Computed values

At the r²SCAN level, BiGaO2S (space group #99) (remark: signs depend on the cell's orientation) shows an e15 coefficient of 1.54 C/m², an e31 coefficient of 0.60 C/m² and an e33 coefficient of 1.18 C/m².
At the r2SCAN+rVV10 and r2SCAN level, Cd4Te3Se (space group #160) (remark: signs depend on the cell's orientation) shows an e15 coefficient of 0.07 C/m², an e22 coefficient of -0.09 C/m², an e31 coefficient of 0.04 C/m² and an e33 coefficient of -0.16 C/m².
At the r²SCAN level, Mg2ScNbO6 (space group #146) (remark: signs depend on the cell's orientation) shows an e11 coefficient of -0.10 C/m², an e14 coefficient of 0.19 C/m², an e15 coefficient of 1.05 C/m², an e22 coefficient of 0.47 C/m², an e31 coefficient of -0.08 C/m² and an e33 coefficient of 0.45 C/m².
According to r2SCAN+rVV10 and r2SCAN, W2Se3S (space group #187) (remark: signs depend on the cell's orientation) has an e22 coefficient of 0.00 C/m².
According to r²SCAN, KBPO4F (space group Cc) (remark: signs depend on the cell's orientation) has an e11 coefficient of 0.04 C/m², an e12 coefficient of 0.09 C/m², an e13 coefficient of 0.01 C/m², an e15 coefficient of 0.08 C/m², an e24 coefficient of 0.03 C/m² and an e26 coefficient of 0.14 C/m².
According to r2SCAN+rVV10 and r2SCAN, gamma-InSe (space group #160) (remark: signs depend on the cell's orientation) has an e15 coefficient of 0.04 C/m², an e22 coefficient of -0.02 C/m², an e31 coefficient of 0.02 C/m² and an e33 coefficient of 0.00 C/m².
At the r2SCAN and HSE06 level, MgZn2IrO6 (space group #146) (remark: signs depend on the cell's orientation) shows an e11 coefficient of -0.67 C/m², an e14 coefficient of 0.03 C/m², an e15 coefficient of 0.16 C/m², an e22 coefficient of -0.37 C/m², an e31 coefficient of 0.42 C/m² and an e33 coefficient of -0.70 C/m².
At the r2SCAN+rVV10 and r2SCAN level, HgCdTe2 (space group #8) (remark: signs depend on the cell's orientation) shows an e11 coefficient of 0.01 C/m², an e12 coefficient of -0.12 C/m², an e13 coefficient of -0.03 C/m², an e15 coefficient of 0.09 C/m², an e24 coefficient of -0.03 C/m² and an e26 coefficient of -0.08 C/m².
According to r²SCAN, Sr2P7Br (space group #198) (remark: signs depend on the cell's orientation) has an e14 coefficient of 0.90 C/m².
At the r2SCAN+rVV10 and r2SCAN level, MgGaAlTe2Se2 (space group P1) (remark: signs depend on the cell's orientation) shows an e31 coefficient of 0.02 C/m², an e32 coefficient of -0.02 C/m², an e33 coefficient of 0.01 C/m², an e34 coefficient of -0.05 C/m², an e35 coefficient of -0.03 C/m² and an e36 coefficient of 0.15 C/m².
According to r2SCAN and HSE06, SrPdRhO6 (space group #149) (remark: signs depend on the cell's orientation) has an e14 coefficient of -0.18 C/m² and an e22 coefficient of -0.13 C/m².
At the r²SCAN level, BaYMgNbO6 (space group #1) (remark: signs depend on the cell's orientation) shows an e21 coefficient of 0.10 C/m², an e22 coefficient of 0.98 C/m², an e23 coefficient of 0.25 C/m², an e24 coefficient of -0.19 C/m², an e25 coefficient of -0.16 C/m² and an e26 coefficient of 0.22 C/m².